Simulation summary

[GGA-PBE] Al5NiPt2Ru2(110) in P4mm, #99, 4.4 Å thick: density of states within about 0.2 eV of the Fermi level = 0.806 states/eV per atom